Formula; Theory; Remark; ETS − EIS, with the adsorbed reactant as initial state [eV]
RuHCl(CO)3* → RuCl(CO)3* + H* on Ru(0001); RPBE//rev-vdW-DF2; a ligand is bound by another atom than usual; 0.06